Computed values

Within CCSD(T)//ωB97X-D3(BJ), dissociative electron attachment to gas-phase GeCl(OH)$_3$ yielding Ge(OH)$_3$⁻ + Cl (remark: not checked against measurements) is found to have a 0 K thermochemical limit for the reaction of 1.66 eV.
Within PBE0-D3(BJ)//ωB97X-D3(BJ), the gas-phase ion-pair formation e⁻ + InMeI2 → InMeI⁺ + I⁻ + e⁻ (remark: not checked against measurements) is found to have a 0 K thermochemical limit for the reaction of 6.52 eV.
the gas-phase dissociative electron attachment e⁻ + AlCl2(NHMe) → AlCl(NHMe) + Cl⁻ was studied in r2SCAN-D4//ωB97X-D3(BJ) (remark: not checked against measurements), where its 0 K thermochemical limit for the reaction equals 1.43 eV.
Within r2SCAN-D4//ωB97X-D3(BJ), the gas-phase dissociative ionization e⁻ + WO(OMe) → W(OMe)⁺ + O + 2 e⁻ (remark: not checked against measurements) is found to have a 0 K thermochemical limit for the reaction of 14.83 eV.
Within PBE0-D3(BJ)//ωB97X-D3(BJ), the process YF$_2$(g) + e⁻ → YF(g) + F⁺(g) + 2e⁻ (remark: not checked against measurements) is found to have a 0 K thermochemical limit for the reaction of 23.80 eV.
the gas-phase dissociative electron attachment e⁻ + Te(OH)(OiPr) → Te(OH)⁻ + OiPr was studied in CCSD(T)//ωB97X-D3(BJ) (remark: not checked against measurements), where its 0 K thermochemical limit for the reaction equals 0.75 eV.
Within r2SCAN-D4//ωB97X-D3(BJ), the gas-phase dissociative ionization e⁻ + Zr(NMe2)2(OH)2 → Zr(NMe2)(OH)2⁺ + NMe2 + 2 e⁻ (remark: not checked against measurements) is found to have a 0 K thermochemical limit for the reaction of 9.30 eV.
the gas-phase dissociative electron attachment e⁻ + Ta(NtBu)(NEtMe)2 → Ta(NEtMe)2 + NtBu⁻ was studied in ωB97M-V//ωB97X-D3(BJ) (remark: not checked against measurements), where its 0 K thermochemical limit for the reaction equals 5.53 eV.
the gas-phase dissociative electron attachment e⁻ + WH2Cl2 → WH2Cl⁻ + Cl was studied in CCSD(T)//ωB97X-D3(BJ) (remark: not checked against measurements), where its 0 K thermochemical limit for the reaction equals 2.80 eV.
the gas-phase dissociative ionization e⁻ + FeI2(CO) → FeI2⁺ + CO + 2 e⁻ was studied in r2SCAN-D4//ωB97X-D3(BJ) (remark: not checked against measurements; a ground state's spin is unsure), where its 0 K thermochemical limit for the reaction equals 9.51 eV.
Within PBE0-D3(BJ)//ωB97X-D3(BJ), the gas-phase dissociative electron attachment e⁻ + Co(CO)2(NO)(CNMe) → Co(CO)2(NO) + CNMe⁻ (as loosely held pieces) (CNMe: methyl isocyanide) (remark: not checked against measurements) is found to have a 0 K thermochemical limit for the reaction of 1.92 eV.
Within r2SCAN-D4//ωB97X-D3(BJ), dissociative electron capture by gaseous Ni(O)H to give NiH + O⁻ (remark: not checked against measurements; a ground state's spin is unsure) is found to have a 0 K thermochemical limit for the reaction of 2.05 eV.
Within PBE0-D3(BJ)//ωB97X-D3(BJ), the gas-phase electron-impact dissociative ionization e + ZrClBr$_2$ → ZrClBr⁺ + Br + 2e (remark: not checked against measurements) is found to have a 0 K thermochemical limit for the reaction of 11.72 eV.
Within ωB97M-V//ωB97X-D3(BJ), the formation of the SiI⁺/H⁻ ion pair in electron collisions with free SiHI molecules (remark: not checked against measurements) is found to have a 0 K thermochemical limit for the reaction of 9.41 eV.
the gas-phase dissociative electron attachment e⁻ + HfCp(OH)3 → Hf(OH)3⁻ + Cp was studied in B2GP-PLYP-D3(BJ)//ωB97X-D3(BJ) (remark: not checked against measurements), where its 0 K thermochemical limit for the reaction equals 3.79 eV.
Within r2SCAN-D4//ωB97X-D3(BJ), the gas-phase dissociative electron attachment e⁻ + InMe2(OH2) → InMe(OH2) + CH3⁻ (remark: not checked against measurements) is found to have a 0 K thermochemical limit for the reaction of 1.26 eV.